Calculated properties

The band of the C-H stretch of CH bonded to two C and Ru (the lower in wavenumber of 2 such; 3 modes per cell) at the reacting site after the step Ru(chd)(CO)3 → Ru(chd)(CO)2* + CO (chd = 1,3-cyclohexadiene) on α-cristobalite SiO2(101) with 4.9 single silanols per nm² (1.6 nm² cell) was studied in r2SCAN+rVV10 (remark: the product may have lower forms), where its avg. bond length (stretching bonds) equals 1.088 angstrom and its Cartesian spring constant between the bonded atoms along the internuclear axis equals 31.6 eV/Å².